Computed values

According to r²SCAN+SOC, monoclinic YScSn2 (Pm, No. 6) has a computed electronic band gap of 0.00 eV. At the DFT-HSE06 level, Ta5Mo (P-1) shows a computed electronic band gap of 0.00 eV. According to TPSSh, monoclinic copper gallium disulfide (Cc, No. 9) has a computed electronic band gap of 1.75 eV. In the lab, CuGaS2 (chalcopyrite, I-42d) shows a band gap of 2.43 eV (direct). According to AM05, tetragonal La2Pd2PAsO2 (P4mm, No. 99) has a computed electronic band gap of 0.00 eV. According to GW (G0W0 from LDA), trigonal ScAl3N4 (P3m1, No. 156) has a computed electronic band gap of 4.42 eV. At the DFT-HSE06 level, trigonal InAl2N3 (P3m1, No. 156) (-3% strain applied along the [0001] axis) shows a computed electronic band gap of 2.57 eV. According to RS-DDH, tetragonal BaSnN2 (I-42d, No. 122) has a computed electronic band gap of 2.62 eV. According to TASK, MgCdSSe (P3m1) has a computed electronic band gap of 2.80 eV. According to DFT-PBEsol, LiIrBi2O6 (R3) has a computed electronic band gap of 0.00 eV. At the DFT-HSE06 level, monoclinic AlGa2P2Sb (Cm, No. 8) ((100) biaxial strain, ε∥ = +2%, ε⊥ = 0) shows a computed electronic band gap of 1.44 eV. According to evGW0@r²SCAN, triclinic LiSn2Br5 (P1, No. 1) has a computed electronic band gap of 3.11 eV. According to DFT-HSE06, monoclinic GeSn3O8 (C2/m, No. 12) has a computed electronic band gap of 2.82 eV. At the DFT-HSE06 level, monoclinic MgZnO2 (C2/m, No. 12) (-3% strain along the [010] axis, no transverse cell relaxation) shows a computed electronic band gap of 4.16 eV. As measured, Mg0.5Zn0.5O (alloy) has a band gap of 4.5 eV (film). According to DFT-HSE06, LaScTa2O8 (C2) (-2% biaxial strain in the (100) plane) has a computed electronic band gap of 5.36 eV. At the BLYP level, HfAl2 (P6/mmm) shows a computed electronic band gap of 0.00 eV. At the DFT-HSE06 level, orthorhombic RhPt5 (Cmmm, No. 65) ((010) biaxial strain, ε∥ = +3%, ε⊥ = 0) shows a computed electronic band gap of 0.00 eV.